DFT results

- Mg-doped InAlP$_2$ (P-4m2, 3.12% of Al sites substituted, 3.4×10²⁰ cm⁻³), ordered alloy, neutral dopants in a periodic supercell, undoped r2SCAN lattice parameters, without SOC: TASK on r2SCAN geometries (remark: the same calculation in HSE06 missed its lab check) hole optical mass in the jellium-doped pure host at equal carrier density 0.581 mₑ, unscreened ħω_p (undoped host, same hole concentration in jellium) 0.898 eV